Within GGA-PBEsol, tetragonal Cu2CdGeTe4 (No. 121) is found to have a lowest zone-centre optic mode frequency (negative when imaginary) of 41.38 1/cm.

rhombohedral Al4As3Sb (No. 160) (fixed Ga4As3Sb cell) was studied in GFN1-xTB (tight binding), where its lowest zone-centre optic mode frequency (negative when imaginary) equals 29.55 1/cm.

orthorhombic Sn2S3Se (No. 46) was studied in GGA-PBEsol, where its lowest zone-centre optic mode frequency (negative when imaginary) equals 52.96 1/cm, its mean κ_lat (T = 300 K) equals 4.783 W/m-K and its isotropic average of the lattice thermal conductivity tensor at 300 K in the absence of isotopic disorder equals 4.847 W/m-K.

Within HSE, trigonal NiAl5 (No. 164) is found to have a lowest zone-centre optic mode frequency (negative when imaginary) of 84.38 1/cm.

tetragonal LaScGa2 (No. 123) (+0.5% axial strain in the [001] direction) was studied in GGA-PBEsol, where its lowest zone-centre optic mode frequency (negative when imaginary) equals 88.75 1/cm.

Within HSE, hexagonal platinum (No. 194) is found to have a lowest zone-centre optic mode frequency (negative when imaginary) of -26.95 1/cm.

Within HSE, tetragonal CaYPt2 (No. 123) is found to have a lowest zone-centre optic mode frequency (negative when imaginary) of 70.17 1/cm.

tetragonal Y2LuAlO (No. 123) (at 5 GPa) was studied in r²SCAN, where its lowest zone-centre optic mode frequency (negative when imaginary) equals 124.5 1/cm.

Within HSE, rhombohedral NaLi2BiBr6 (No. 146) is found to have a lowest zone-centre optic mode frequency (negative when imaginary) of 42.79 1/cm.

TiAuZnGa (Pmmm) was studied in GGA-PBEsol, where its lowest zone-centre optic mode frequency (negative when imaginary) equals 92.23 1/cm.

rhombohedral Ga2Al2PSb3 (No. 160) was studied in GGA-PBEsol, where its lowest zone-centre optic mode frequency (negative when imaginary) equals 38.57 1/cm.

orthorhombic SrAg2PbS4 (No. 23) (fixed SrAg2GeS4 cell) was studied in PET-OMat-S (machine-learned potential), where its lowest zone-centre optic mode frequency (negative when imaginary) equals 44.28 1/cm.

Within GGA-PBEsol, In2ZnGeN4 (Pm) (on the lattice of In2ZnSnN4) is found to have a lowest zone-centre optic mode frequency (negative when imaginary) of 92.53 1/cm.

cubic LiScAgAl (No. 216) was studied in HSE, where its lowest zone-centre optic mode frequency (negative when imaginary) equals 181.2 1/cm.

tetragonal NiCu2 (No. 139) was studied in PET-OMat-S (machine-learned potential), where its lowest zone-centre optic mode frequency (negative when imaginary) equals 160.7 1/cm.

La2S2BrI (Pmm2) was studied in HSE06+D3, where its lowest zone-centre optic mode frequency (negative when imaginary) equals 23.18 1/cm.

rhombohedral CsRbPdH2 (No. 160) was studied in PET-OMat-S (machine-learned potential), where its lowest zone-centre optic mode frequency (negative when imaginary) equals 51.76 1/cm.

Within MACE-MPA-0 (machine-learned potential), rhombohedral BaRhZn2 (No. 166) is found to have a lowest zone-centre optic mode frequency (negative when imaginary) of 42.66 1/cm.

Within GGA-PBEsol, MgYZn2Pb (I-4m2) is found to have a lowest zone-centre optic mode frequency (negative when imaginary) of 65.88 1/cm.

Within GFN1-xTB (tight binding), tetragonal SiGe9 (No. 119) (-1.6% axial strain in the [110] direction) is found to have a lowest zone-centre optic mode frequency (negative when imaginary) of 49.17 1/cm.

MgTi2Sn (P4/mmm) was studied in optB86b-vdW, where its lowest zone-centre optic mode frequency (negative when imaginary) equals 165.8 1/cm.

tetragonal lithium orthoniobate (No. 121) was studied in PET-OMat-S (machine-learned potential), where its lowest zone-centre optic mode frequency (negative when imaginary) equals 245.3 1/cm.

Within r²SCAN, hexagonal TiZnGe (No. 187) is found to have a lowest zone-centre optic mode frequency (negative when imaginary) of 55.39 1/cm.

Within r²SCAN, Mg3CdTe4 (P-43m) (-1.5% uniaxial strain along [111]) is found to have a lowest zone-centre optic mode frequency (negative when imaginary) of 45.19 1/cm, a mean κ_lat (T = 300 K) of 7.261 W/m-K, a phonon thermal conductivity perpendicular to the c-axis at 300 K of 7.309 W/m-K, a c-axis κ_lat at 300 K of 7.164 W/m-K and an isotropic average of the lattice thermal conductivity tensor at 300 K in the absence of isotopic disorder of 7.471 W/m-K.

Within HSE06+D3(BJ), TiNbSe4 (P2/m) is found to have a lowest zone-centre optic mode frequency (negative when imaginary) of 123.5 1/cm.

Within rVV10, trigonal GeIn4STe6 (No. 164) (fixed GeAs4STe6 cell) is found to have a lowest zone-centre optic mode frequency (negative when imaginary) of -66.25 1/cm.

trigonal Ag2Al3 (No. 164) was studied in GGA-PBEsol, where its lowest zone-centre optic mode frequency (negative when imaginary) equals 71.74 1/cm.

Within r²SCAN, monoclinic InGaB2P3Sb (No. 8) is found to have a lowest zone-centre optic mode frequency (negative when imaginary) of 37.86 1/cm.

Within r²SCAN, triclinic In2Ga4NP4As (No. 1) ((100) plane strained biaxially by +0.5%) is found to have a lowest zone-centre optic mode frequency (negative when imaginary) of 69.11 1/cm.

Within r²SCAN, triclinic SrAg2SiS3Se (No. 1) is found to have a lowest zone-centre optic mode frequency (negative when imaginary) of 48.34 1/cm, a mean electronic dielectric constant ε∞ of 5.959 and a direction-averaged n(0) of 2.441.

In4Al2PN5 (P3m1) was studied in r²SCAN, where its lowest zone-centre optic mode frequency (negative when imaginary) equals 42.66 1/cm.

Within GGA-PBEsol, Cu2CdSnSSe3 (Cm) is found to have a lowest zone-centre optic mode frequency (negative when imaginary) of 47.94 1/cm.